PET-OMat-S (machine-learned potential) predicts that KLaO2 (space group R3m) has a lowest optical phonon frequency at Γ (imaginary shown as negative) of 60.23 1/cm. Stillinger-Weber (force field) predicts that Cd<sub>4</sub>S<sub>2</sub>SeTe (space group No. 160) (remark: without LO-TO splitting) has a maximum zone-center phonon frequency (no LO-TO splitting) of 361 1/cm. CHGNet 0.3.0+D3(BJ) (machine-learned potential) predicts that SrSnO<sub>3</sub> (space group No. 63) (uniaxial strain ε = +1.6% along [100]) has a strain energy of 2.096 meV atom⁻¹ and a tension-positive uniaxial stress of 3.208 GPa. r²SCAN+rVV10 predicts that CoPt<sub>8</sub> (space group No. 139) (+1.5% biaxial strain parallel to (001), zero out-of-plane strain) has a near-Fermi-level density of states (DOS, window half-width ≈ 0.2 eV) of 1.053 states/eV per atom, a DOS spin polarization near E<sub>F</sub> of -17.14 %, a maximum site-projected spin moment of 2.362 μ_B, a strain energy of 11.48 meV atom⁻¹ and an average in-plane stress (tensile positive) of 7.936 GPa.